First-principles data

## alpha-Al₂O₃ (R3̄c), germanium incorporated on the aluminum sublattice complexed with a hydrogen interstitial defect (Ge_Al–Hᵢ), charge -1, spin 1/2, about C3 symmetry, nucleus: O with 4 Al at 1.84 to 1.99 Å, 5.09 Å from the atom with the most spin, mean of 3 alike
HSE06 results
¹⁷O A_iso: -3.28 MHz
anisotropic ¹⁷O hyperfine coupling constant b (A∥ = a + 2b): -0.55 MHz
e²qQ/h for ¹⁷O: 2.77 MHz
ηQ: 0.47
atomic spin population (Voronoi partitioning): 0.003 electrons
net p-electron spin within the atom's projector augmented-wave sphere: 0.002 electrons

## gaseous GaMe(AsH3), name: (arsine)(methyl)gallium
binary-encounter-Bethe (BEB) theory on Hartree-Fock orbitals with an ωB97M-V threshold results
remark: not checked against measurements
Maxwellian EII rate coefficient at kT_e = 2 eV: 9.5e-16 m³/s
Maxwellian EII rate coefficient at kT_e = 3 eV: 5.1e-15 m³/s
Maxwellian EII rate coefficient at kT_e = 5 eV: 2.5e-14 m³/s
Maxwellian EII rate coefficient at kT_e = 10 eV: 1e-13 m³/s

## gas-phase reaction PH2(NEtMe) → PH + HNEtMe
transition-state theory on r²SCAN-D4//PBE0-D3(BJ) results
remark: not checked against measurements; the products need a change of spin
log10(k∞/s⁻¹) at 200 °C: -9.2
log10(k∞/s⁻¹) at 300 °C: -5.2
log10(k∞/s⁻¹) at 400 °C: -2.5

## (Y, Ge)-codoped Hf₀.₅Zr₀.₅O₂ in the antipolar Pbca structure (6.25% and 3.12% cation substitution, respectively, with compensating vacancies at 1.56% of O sites), zero pressure, one Zr₁₅Hf₁₄Y₂GeO₆₃ SQS
HSE06 on r²SCAN+rVV10 geometries results
remark: not checked against measurements
highest occupied level relative to that of the polar Pca2_1 phase, aligned at the anions: -0.15 eV
CBO with respect to the polar Pca21 phase, aligned at the anions: 0.03 eV

## gaseous NiS, name: nickel monosulfide
PBE0-D3(BJ)//ωB97X-D3(BJ) results
remark: not checked against measurements
IE_v: 8.63 eV
adiabatic ionization energy: 8.61 eV

## thermal ALD of Ru on Ru(0001) from Ru(cymene)(tmm), then O2, then NH3, doses: 10 Pa for 2 s then 100 Pa for 10 s then 100 Pa for 10 s, with 5 s purges, cymene: p-cymene, tmm: trimethylenemethane
a mean-field microkinetic model on r²SCAN+rVV10//rev-vdW-DF2 (worse than guessing on published processes) results
remark: this model missed its lab check; the model has no sink for the precursor's carbon, so any that stays limits growth; no sign that the precursor is stable
atomic layer deposition window, upper temperature (scanned 50–400 °C): 400 °C

## indium gallium oxide (amorphous, 1 In per 2 Ga), O atom (bonded to 2 In and 1 Ga; 2.38 Å from the defect) at interstitial H (charge -1; as H on metal; nearest metals In at 1.8 Å, In at 2.0 Å, Ga at 2.8 Å, In at 3.0 Å and In at 3.6 Å)
LAK on r²SCAN geometries results
remark: such values missed their lab check; a learned potential made the glass; usually not the lowest form at this charge; includes a lasting rearrangement of the glass
C_Q(¹⁷O): 6.22 MHz

## PtSi deposition via PtCl₂(CO)₂(g) + 2 SiH₄(g) → PtSi(s) + SiCl₂(g) + 2 CO(g) + 4 H₂(g)
CCSD(T) with measured sublimation enthalpies and rev-vdW-DF2's formation energy of the solid results
enthalpy of reaction at 298 K: -1.43 eV

## SiO₂ glass of ordinary density modelled by the bond-switching method, reaction Si-O + HF → Si-F + H-O of one molecule with one Si-O bond, pre-reaction complex at one 1.64 Å bond chosen for a low-energy transition state, attacked Si bonded to 4 O, leaving O bonded to 2 Si, Si–O–Si angle 129°
r²SCAN+rVV10 results
remark: the glass is a bond-switching model
attacked-Si Bader charge: 3.26 e
Bader charge on the leaving O atom: -1.63 e
partial charge (Bader) on the molecule's F: -0.79 e
Bader charge of the transferred hydrogen: 0.75 e

## 2H-WS2 (P63/mmc) with V on 4.17% of the W sites (7.7×10²⁰ cm⁻³), bulk layered crystal, periodic array of neutral dopants, at the undoped r2SCAN+rVV10 lattice, no spin-orbit coupling
LAK on r²SCAN+rVV10 geometries results
remark: the same calculation in HSE06 missed its lab check
computed ΔEg on doping (host-like band edges): -0.061 eV

## amorphous multicomponent oxide with In, Ga and Zn cations in a mole ratio of 1:1:4, Zn atom (bonded to 4 O; 3.36 Å from the defect) at an O vacancy (charge +2; the missing O was bonded to 1 In, 1 Ga and 1 Zn; nearest metals In at 2.2 Å, Zn at 2.3 Å, Ga at 2.8 Å, Zn at 3.1 Å and Zn at 3.4 Å)
HSE06 on r²SCAN geometries results
remark: such values missed their lab check; a learned potential made the glass
⁶⁷Zn quadrupole coupling constant (C_Q): -14.7 MHz

## gaseous CdBr2, name: cadmium dibromide
CCSD(T)//ωB97X-D3(BJ) results
remark: not checked against measurements
adiabatic ionization energy: 10.51 eV
EA (vertical): 0.73 eV
AEA: 1.58 eV
first VDE of the corresponding monoanion: 2.60 eV

## HfO₂ in the polar orthorhombic Pca2_1 structure with Y replacing 6.25% of the cations and O vacancies on 1.56% (compensating) and 3.12% (uncompensated) of the O sites, zero pressure, one Hf₃₀Y₂O₆₁ SQS
HSE06 on r²SCAN+rVV10 geometries results
remark: not checked against measurements; an electronic state is unsure
computed band-gap energy (counting any defect levels): 1.51 eV

## gas-phase reaction CH3CH2NHCH3 → CH3NHCH2 + CH3
a collision-limit estimate on PBE0-D3(BJ) with Lindemann falloff results
remark: not checked against measurements
common logarithm of an upper bound to k in s⁻¹ at 300 °C, N₂ bath gas at 100 Pa: -11.1

## missing Pb atom at the 180° domain boundary on (110) in tetragonal PbTiO₃, coherently strained on SrTiO₃, defect in the -2 charge state at (0, 0, 0) of the non-polar reference cell, areal defect density on the wall 1/91 Å⁻²
r²SCAN on r²SCAN+rVV10 geometries results
remark: not checked against measurements; uncorrected for its images' field, which can attract the wall
Eb to the domain wall (positive if attractive): 0.109 eV
magnitude of the energy change of the defect from one domain to the other: 0.000 eV

## amorphous multicomponent oxide with In, Ga and Zn cations in a mole ratio of 2:3:1, Ga atom (bonded to 5 O; 3.79 Å from the defect) at an O vacancy (charge +2; the missing O was bonded to 1 In, 1 Ga and 1 Zn; nearest metals In at 2.8 Å, Zn at 2.9 Å, Ga at 3.1 Å, In at 3.3 Å and Ga at 3.5 Å)
HSE06 on r²SCAN geometries results
remark: such values missed their lab check; a learned potential made the glass; includes a lasting rearrangement of the glass
⁷¹Ga quadrupolar coupling constant C_Q: 5.6 MHz